crystal & space group & case & theory & remark & result \\
\hline
TaAgO3(11-20) surface & R-3c & 5.5-Å-thick slab & r2SCAN & doubtful: it includes the strain energy of another functional's geometry & surface energy σ 0.8 J/m2 \\
NbTa2C3(100) surface & C2/m & 13.3-Å-thick slab & PBEsol & - & surface energy σ 1.8 J/m2 \\
Ta2ZrHfSe8 & P2/m & As on the Se site (next to 2 Hf and 1 Ta), x_As = 6.25% & r2SCAN+D3(BJ) & - & a-axis lattice constant 6.298 angstrom; unit-cell parameter b 3.613 angstrom; c lattice constant 12.37 angstrom; average nearest-neighbor distance at the 3-coordinate dopant site 2.602 angstrom; change in average atomic volume -0.074 % \\
GeSiO4(001) surface & P2/c & 9.3-Å-thick slab & PBE & - & surface energy σ 1.2 J/m2 \\
Si2CGe & Pmn21 & (100) surface, 4.9 Å film & PBE & doubtful: it includes the strain energy of another functional's geometry & surface energy σ 0.9 J/m2 \\
In5P4As & Cm & neutral As-on-In antisite (site 2 of 5), 30-atom cell & PBEsol & - & average nearest-neighbor outward relaxation at the defect site -0.013 angstrom; max. displacement of host atoms 0.033 angstrom \\
Al2PSb & Cm & - & PET-MAD-S 1.6+D3(BJ) (machine-learned potential) & - & G_VRH 33.84 GPa; polycrystalline Young's modulus (Hill) 86.39 GPa \\
InNaCs2F6 & Fm-3m & Ca on the Na site, substitution level 1/4 & r2SCAN+rVV10 & doubtful: it includes the strain energy of another functional's geometry & energy of substitution -0.5 eV \\
V2W2ScHf & Imm2 & - & r2SCAN & - & calculated density 11.10 g/cc; mean nearest-neighbour (NN) spacing 2.776 angstrom; a-axis lattice constant 5.287 angstrom; unit-cell parameter b 5.302 angstrom; c lattice constant 7.400 angstrom; mean V–neighbor distance (6 nearest neighbors) 2.638 angstrom \\
In2PSb(11-20) surface & R-3m & 8.0-Å-thick slab & PBEsol & - & electronic density of states near the Fermi level (within about 0.2 eV) 0.422 states/eV per atom \\
AlScN2(110) surface & P4/mmm & 10.7-Å-thick slab & r2SCAN+D3(BJ)-ATM & - & theoretical minimum vertical band gap 1.732 eV \\
SnCu2Au(100) surface & Ama2 & 8.7-Å-thick slab & PBE+rVV10L & - & electronic density of states near the Fermi level (within about 0.2 eV) 0.259 states/eV per atom \\